Simulation summary

Crystal & System & Functional & Remark & Result \\
\hline
HCOOH* dissociation into HCOO* + H* on the Rh(111) surface at an acac coverage of 1.9 nm⁻² & 1.57 nm² cell, acac: acetylacetonate & optB88-vdW//rev-vdW-DF2 & the same calculation in rev-vdW-DF2 missed its lab check on clean surfaces' barriers; any barrier to entering the layer is left out & energy of the transition state relative to the gas-phase reactant -0.60 eV \\
the reaction RhF6* → RhF5* + F* on Al/Rh-terminated RhAl(110) precovered with 15.8 Rh per nm² & 1.01 nm² cell & RPBE//rev-vdW-DF2 & the surface itself rearranges & energy of the transition state relative to the gas-phase reactant -2.50 eV \\
reaction MoO2(acac)2* → MoO2(acac)* + acac* on Mo(321) precovered with 9.0 NH per nm² & 1.67 nm² cell, acac: acetylacetonate & rev-vdW-DF2 & this method missed its lab check on clean surfaces' barriers; the barrier may be far too high, as the path may not begin at the reactant's lowest pose; the surface itself rearranges; the layer rearranges into a higher form than its reference, and a lower one may exist; the search may have missed a lower arrangement of the layer; any barrier to entering the layer is left out; only an estimate, as no saddle converged & energy of the transition state relative to the gas-phase reactant -2.49 eV \\
H elimination from the cod ligand, Cu(hfac)(cod)* → Cu(cyclo[CH2CH2CHCHCH2CHCHCH])(hfac)* + H*, on Al-terminated θ-CuAl2(001) at a CH3CH(CH2)CH3 precoverage of 1.6 nm⁻² & 1.83 nm² cell, cod: 1,5-cyclooctadiene, hfac: hexafluoroacetylacetonate & RPBE//rev-vdW-DF2 & the layer has a lower arrangement that the search missed & energy of the transition state relative to the gas-phase reactant 1.01 eV \\
reaction Ru(acac)2(CO)2* → Ru(acac)2(CO)* + CO* on Al-terminated RuAl(100) precovered with 14.9 Al per nm² & 1.61 nm² cell, acac: acetylacetonate & rev-vdW-DF2 & this method missed its lab check on clean surfaces' barriers; the layer is metastable & energy of the transition state relative to the gas-phase reactant -0.56 eV \\
the reaction SiHCl3* → SiHCl2* + Cl* on Si-terminated CoSi2(111) precovered with 9.0 Cl per nm² & 1.12 nm² cell & rev-vdW-DF2 & this method missed its lab check on clean surfaces' barriers; the barrier may be too high, as the path starts above the reactants' lowest state; the saddle has no imaginary mode on a rigid slab; may include a further rebuilding of the surface; the saddle is mainly another motion than the bond's breaking & energy of the transition state relative to the gas-phase reactant 3.27 eV; energy of the transition state less that on the clean surface, both relative to the gas 2.64 eV \\
fragmentation of surface-bound Ni(CO)4 into Ni(CO)3 and CO adsorbates on Si-terminated NiSi2(111) after preadsorption of 5.2 × 10¹⁴ H atoms/cm² & slab cell with a surface area of 1.15 nm² & RPBE//rev-vdW-DF2 & any barrier to entering the layer is left out & energy of the transition state relative to the gas-phase reactant 1.15 eV \\
reaction Ni(tmeda)Cl2* → Ni(tmeda)Cl* + Cl* on Ni/Si-terminated NiSi(111) precovered with 2.6 H per nm² & 1.54 nm² cell, tmeda: tetramethylethylenediamine & r2SCAN+rVV10//rev-vdW-DF2 & the same calculation in rev-vdW-DF2 missed its lab check on clean surfaces' barriers; any barrier to entering the layer is left out; may be bound too weakly, as this method favours another spin & energy of the transition state relative to the gas-phase reactant -1.52 eV \\
WOCl4(a) → WCl4(a) + O(a) on Si-terminated t-WSi2(112) predosed to a coverage of 5.6 I atoms/nm² & slab cell with a surface area of 1.24 nm² & r2SCAN+rVV10//rev-vdW-DF2 & the same calculation in rev-vdW-DF2 missed its lab check on clean surfaces' barriers; the layer has a lower arrangement that the search missed; the barrier may be too high, as the path starts above the reactants' lowest state; the surface itself rearranges; the layer rearranges into a higher form than its reference, and a lower one may exist; may include a further rebuilding of the surface & energy of the transition state relative to the gas-phase reactant 0.40 eV \\
reaction Ru(dmpd)2* → Ru(dmpd)* + dmpd* on Ru(0001) precovered with 5.0 O per nm² & 1.59 nm² cell, dmpd: 2,4-dimethylpentadienyl & optB88-vdW//rev-vdW-DF2 & the same calculation in rev-vdW-DF2 missed its lab check on clean surfaces' barriers; any barrier to entering the layer is left out; DFT didn't follow the whole path & energy of the transition state relative to the gas-phase reactant -0.66 eV \\
reaction SiH3N(CH3)2* → N(CH3)2* + SiH3* on Si-terminated Mo3Si(110) precovered with 3.7 N(CH3)2 per nm² & slab cell with a surface area of 1.35 nm² & optB88-vdW//rev-vdW-DF2 & the same calculation in rev-vdW-DF2 missed its lab check on clean surfaces' barriers; the layer rearranges into a higher form than its reference, and a lower one may exist; the search may have missed a lower arrangement of the layer; any barrier to entering the layer is left out & energy of the transition state relative to the gas-phase reactant 0.09 eV \\
elementary step Si2Cl6* → SiCl2SiCl3* + Cl* on the Si-terminated ZrSi2(021) surface, axes c < a < b & - & optB88-vdW//rev-vdW-DF2 & the same calculation in rev-vdW-DF2 missed its lab check; DFT didn't follow the whole path & energy of the transition state relative to the gas-phase reactant -0.43 eV \\
reaction AlCpI2* → AlCpI* + I* on Al-terminated Ni2Al3(10-11) & - & optB88-vdW//rev-vdW-DF2 & the same calculation in rev-vdW-DF2 missed its lab check & energy of the transition state relative to the gas-phase reactant -2.81 eV \\
H elimination from adsorbed Pt(CH3)2(CO)2 to adsorbed Pt(CH2)(CH3)(CO)2 on Si-terminated PtSi(011) (lattice axes b < a < c) carrying 5.7 Cl/nm² & slab cell with a surface area of 1.58 nm² & RPBE//rev-vdW-DF2 & the surface itself rearranges & energy of the transition state relative to the gas-phase reactant 2.79 eV \\
reaction Mo(PF3)6* → Mo(PF3)5* + PF3* on Si-terminated tetragonal MoSi2(112) precovered with 1.8 PF3 per nm² & slab cell with a surface area of 1.65 nm² & rev-vdW-DF2 & this method missed its lab check on clean surfaces' barriers; counts from the reactant's rearranged layer & energy of the transition state relative to the gas-phase reactant 0.57 eV; energy of the transition state less that on the clean surface, both relative to the gas -0.26 eV \\
AlCl3(ads) → AlCl2(ads) + Cl(ads) on Al3Ti(110) (Al termination, Br precoverage 8.6 nm⁻²) & slab cell with a surface area of 1.4 nm² & r2SCAN+rVV10//rev-vdW-DF2 & the same calculation in rev-vdW-DF2 missed its lab check on clean surfaces' barriers; the layer has a lower arrangement that the search missed; the surface itself rearranges; the layer rearranges into a higher form than its reference, and a lower one may exist; may include a further rebuilding of the surface; only an estimate, as no saddle converged & energy of the transition state relative to the gas-phase reactant 0.47 eV \\